When [Si(H₃SiO₄)₂(OH)₂](aq) (tetrahedral, singlet, ligand bound by 2 O, protonated at O ×6; ligand, in any protonation state: silicate) is calculated with ωB97M-V/SMD//B3LYP-D4 with no outer waters, the highest occupied orbital eigenvalue ε_H is -11.533 eV, the lowest unoccupied molecular orbital (LUMO) energy (state may be diffuse) is 0.442 eV, the continuum solvation energy is -127.4 kJ/mol and the dipole moment is 3.03 D.

We ran ωB97M-V//r2SCAN+rVV10 on the reaction Al(Me2amd)2* + H(Me2amd)(g) → Al(Me2amd)3* + H* (on O) (Me2amd = N,N'-dimethylacetamidinate) at a top Al atom (originally bonded to 3 O) on bare a-Al₂O₃ slab (lateral cell area of 1.11 nm²) (remark: not checked against measurements; a state may be metastable; crowded by its periodic images; one patch of a glass that a learned potential made) and found that its reaction energy of the ligand's uptake is -0.70 eV.

We ran r2SCAN+rVV10 on w-ZnS (σ = 0) and found that its unit-cell edge length a is 3.791 Å and its unit-cell edge c is 6.226 Å.

We ran ωB97M-V/SMD//B3LYP-D4 with no outer waters on [TaO(C₂H₄NO₂)(OH)₃]− in water (distorted octahedral, singlet, ligand bound by 1 amine N and 1 carboxyl O; ligand, in any protonation state: glycinate) and found that its IAO charge on Ta is 1.87 e, its intrinsic atomic orbital charge on the glycinate ligand is -0.54 e, its net charge on the oxo O atom from IAO population analysis is -0.85 e, its average intrinsic atomic orbital (IAO) charge per OH ligand is -0.49 e and its IAO partial charge of the most positively charged hydrogen atom is 0.404 e.

When Cr adsorbed on free-standing single-layer 2H-WSe₂ is calculated with r2SCAN+rVV10 with spin–orbit coupling (remark: such values missed their lab check), the transition level ε(0/+1) measured from the VBM is 0.53 eV, the transition level ε(0/+1) measured down from the CBM is 0.88 eV and the ε(+1/0) − E_vac is -4.56 eV.

When F interstitial at the coincidence-site-lattice interface between B20 CoSi(001) and Ti-terminated TiN(111) (one solute atom per 1.15 nm², with TiN strained 1.5% and -2.4% to fit a 6:15 surface-cell match at 0° rotation) is calculated with r2SCAN (remark: this method missed its lab check; an idealized interface, with no sites tried inside the TiN; may not be fully relaxed; the host has moments that may be an artifact; the interface was relaxed in a higher electronic state; the conductor would break within itself first), the Δ(2γ_int) per solute atom in the Rice-Wang model, solute on the TiN fracture surface (negative = embrittling) is -3.22 eV and the change in interfacial work of separation ΔW_sep per area, solute on the TiN side after fracture is -0.45 J/m².

When the splitting of surface-bound Al(C₂H₅)₂(acac) into Al(C₂H₅)₂ and acac adsorbates on the RhAl(110) surface terminated by aluminum and rhodium (acac: acetylacetonate) is calculated with harmonic transition-state theory on RPBE//rev-vdW-DF2 (remark: only an estimate, as no saddle converged; the reactant is unbound in this method, so this means little), the log10 of the forward rate coefficient in s⁻¹ at 200 °C is 3.0, the log10 of the forward rate coefficient in s⁻¹ at 300 °C is 5.0 and the log10 of the forward rate coefficient in s⁻¹ at 400 °C is 6.5.

We ran r2SCAN+rVV10 on SiMe3Cl adsorbed on 4H-SiC(0001), with one OH on each top Si atom (intact molecule, surface coverage 1.02 nm^-2) (remark: an idealized termination) and found that its total Bader charge summed over the adsorbate atoms, net of nuclear charge is 0.01 e and its change in vacuum level on adsorption is -0.31 eV.

We ran rev-vdW-DF2 on the Si-terminated C49-TiSi₂(021) slab (cell edges a < c < b) with adsorbed SiCl₂SiCl₃ and found that its minimum Si-Si bond length between adsorbate and surface is 2.36 Å, its maximum Cl–Si bond distance in the adsorbate is 2.09 Å and its intra-adsorbate Si–Si bond length is 2.37 Å.

When an In atom (neighbours O at 2.11, 2.12, 2.13, 2.13, 2.33 and 2.35 Å; nearest metal Ga at 3.06 Å; 3.94 Å from the defect) at interstitial H (charge 0; as H on metal; nearest metals Zn at 1.6 Å, Zn at 1.7 Å, Zn at 1.9 Å, Zn at 3.2 Å and Zn at 3.2 Å) in amorphous In-Ga-Zn-O (In:Ga:Zn = 2:1:3) is calculated with LAK on r2SCAN geometries (remark: a learned potential made the glass; the structure isn't a minimum in HSE06; this form is never the stable one in HSE06), the s-projected atomic spin population (PAW sphere) is -0.003 electrons, the p contribution to the atom's net spin in its projector augmented-wave (PAW) sphere is 0.000 electrons and the d spin density integrated over the atom's PAW sphere is 0.004 electrons.

We ran PBE0-D3(BJ)//ωB97X-D3(BJ) on the electron-induced heterolytic cleavage CrO₂I₂ → CrOI₂⁺ + O⁻ in the gas phase (remark: not checked against measurements; the double hybrid and the other functionals disagree; a ground state's spin is unsure) and found that its thermochemical threshold at 0 K is 11.82 eV.

When Rb₂SbBr₆ (rubidium hexabromoantimonate(IV)) (Fm-3m) (after r2SCAN structural relaxation) is calculated with HSE06 + Boltzmann transport with a constant mean free path (remark: the same calculation in r2SCAN missed its lab check; without dispersion, so weakly bound layers or chains may lie too far apart), the apparent charge-carrier density from the modulus of the mean Hall constant at 295 K is 1.09 ×10²² cm⁻³ and the 295 K Hall mobility per nm of MFP is 0.880 cm2/V·s.

We ran PBEsol on polar orthorhombic (Pca21) HfO2 with Ca on 3.12% of the cation sites and compensating vacancies on 1.56% of the O sites (clamped to the polar phase's (001) plane at -2% biaxial strain, in its own lowest orientation, one quasi-random Hf31CaO63 cell) (remark: not checked against measurements) and found that its shortest axis of the pseudocubic unit cell is 4.921 Å, its middle pseudocubic lattice parameter is 5.128 Å and its longest pseudocubic lattice constant is 5.254 Å.

We ran harmonic transition-state theory on rev-vdW-DF2 on the reaction cyclo[CCHCH(O)CHCH]* → cyclo[CCCH(O)CHCH]* + H* on Ru(10-11) (remark: this method missed its lab check on barriers) and found that its log10 of the forward rate coefficient in s⁻¹ at 200 °C is 4.7, its log10 of the forward rate coefficient in s⁻¹ at 300 °C is 6.2, its log10 of the forward rate coefficient in s⁻¹ at 400 °C is 7.3 and its 300 °C reverse rate constant per site at unit coverages, log10(k/s⁻¹) is 7.7.

When the reaction H2(g) → H* + H* (dissociative adsorption; H goes to the Al rest atom and H to the Al adatom) at an adatom and the nearest rest atom (bare Al and bare Al) on clean Al-adatom-reconstructed AlN(0001)-2×2 (periodic cell with a 1.00 nm² cross section) is calculated with HSE06-D3(BJ)//r2SCAN+rVV10 (remark: its k-points omit Γ, so the gap may be too wide), the computed thin-slab band gap including surface states before the reaction is 1.88 eV, the position of the slab's highest filled level on the vacuum scale prior to the reaction step is -4.66 eV, the slab LUMO energy relative to vacuum before the reaction step is -2.78 eV, the computed E_LUMO − E_HOMO of the thin slab in the TS configuration (surface states counted) is 1.78 eV and the computed thin-slab E_g including surface states in the adsorbed-product state is 1.62 eV.

We ran PBE0-D3(BJ) on gaseous TeH(SH) and found that its Te-H bond length (central atom to ligand) is 1.665 Å, its Te-S bond length (central atom to ligand) is 2.378 Å, its IAO charge on the central Te is 0.17 e and its Bader charge of the central Te atom is 0.49 e.

When gaseous AsO2H⁺ (doublet, cation of: hydridodioxoarsenic) is calculated with ωB97X-D3(BJ), the Hirshfeld charge of the arsenic atom is 0.94 e, the minimum Hirshfeld atomic charge q(O) is -0.16 e, the most positive O net atomic charge by Hirshfeld partitioning is 0.05 e, the Hirshfeld charge of the hydrogen atom is 0.17 e, the Hirshfeld N_α − N_β for the As atom is 0.04 and the lowest Hirshfeld spin population (N_α − N_β) on one O atom is 0.02.

When the thermal ALD process for CoSi₂ with Co₂(CO)₈ as the first precursor and Si₂H₆ as the second reactant on Si-terminated CoSi₂(111) (doses: 10 Pa for 2 s then 100 Pa for 10 s, with 5 s purges) is calculated with a mean-field microkinetic model on r2SCAN+rVV10//rev-vdW-DF2 (worse than guessing on published processes) (remark: this model missed its lab check; growth from the precursor alone may be false; the model has no sink for the precursor's carbon, so any that stays limits growth; no growth of CoSi2, with solid SiC favoured; that may be false, as this functional puts deposition too far uphill), the net Co GPC at 100 °C is 0.00 atoms/nm², the net Si GPC at 100 °C is 0.00 atoms/nm², the net Co GPC at 200 °C is 0.00 atoms/nm², the net Si GPC at 200 °C is 0.00 atoms/nm², the net Co GPC at 300 °C is 0.12 atoms/nm² and the net Si GPC at 300 °C is 0.23 atoms/nm².

When oxygen vacancy in amorphous gallium–zinc oxide (Ga:Zn atomic ratio 1:2) (156-atom cell, configuration 7, Fermi energy at the conduction band edge, ½O₂ reference) is calculated with HSE06 (remark: a learned potential made the glass; not checked against measurements; corrected for the glass's own relaxation), the sum of the lowest formation energy and the long-range migration barrier, charge +2 is 4.55 eV.

When a Si dangling bond (backed by one Ge, one O and one Si) near the interface of HfO₂/SiO₂ on Si₀.₇₅Ge₀.₂₅(001) strained to Si (0.6 Å into the Si0.75Ge0.25 from interface 1, the upper (001) face of Si0.75Ge0.25 against SiO2, total charge 0, reaction: Si-F + H2O → Si-OH + HF) is calculated with HSE06 + transition-state theory with a kT/h prefactor (remark: one path at one site in one model; the molecule starts bonded to another atom; more than one step, with one saddle converged; not checked against measurements), the log10 of the forward rate constant (s⁻¹) from the ZPE-corrected barrier at 125 °C is -28.5 and the log10 of the forward rate constant (s⁻¹) from the ZPE-corrected barrier at 400 °C is -11.4.

When a Ga atom (bonded to 4 O; 3.88 Å from the defect) at an O vacancy (charge +2; the missing O was bonded to 1 Ga and 3 Zn; nearest metals Ga at 2.5 Å, Zn at 2.6 Å, Zn at 2.7 Å, Zn at 2.8 Å and Ga at 3.6 Å) in a-Ga-Zn-O (cation ratio Ga:Zn = 1:1) is calculated with r2SCAN (remark: not checked against measurements; a learned potential made the glass; includes a lasting rearrangement of the glass; without the cell's charged background, about 0.2 eV higher per unit of positive charge; with the core hole its sign may differ), the Ga 1s binding energy shift without final-state effects, relative to the Ga average in the defect-free film is 0.03 eV and the initial-state chemical shift of the Ga 1s XPS binding energy from the same atom's defect-free value is 0.17 eV.

When a Ga atom (bonded to 4 O; 4.00 Å from the defect) at an O vacancy (charge 0; the missing O was bonded to 2 In, 1 Ga and 1 Zn; nearest metals Ga at 1.5 Å, Zn at 1.8 Å, In at 2.0 Å, In at 2.5 Å and Zn at 3.3 Å) in amorphous InGaZnO4 (cooled at 3 K/ps) is calculated with r2SCAN (remark: not checked against measurements; a learned potential made the glass; with the core hole its sign may differ), the Ga 1s binding energy shift without final-state effects, relative to the Ga average in the defect-free film is -0.12 eV and the initial-state chemical shift of the Ga 1s XPS binding energy from the same atom's defect-free value is -0.11 eV.

We ran PBE0-D3(BJ)//ωB97X-D3(BJ) on the reaction Ru(CO)₂(NH₃)(g) → Ru(CO)(NH₃)(g) + CO(g) (remark: not checked against measurements) and found that its ΔE_diss(0 K) is 2.05 eV.

We ran r2SCAN on F on O's site in amorphous In-Ga-Zn oxide (In:Ga:Zn = 1:1:2) (at an O site originally bonded to Zn at 1.97 Å, In at 2.12 Å, In at 2.17 Å, In at 2.30 Å, Fermi level at the conduction band minimum, against ½F2 and ½O2) (remark: a learned potential made the glass; not checked against measurements; one site in one model) and found that its energy of formation for charge state +1 is -0.75 eV.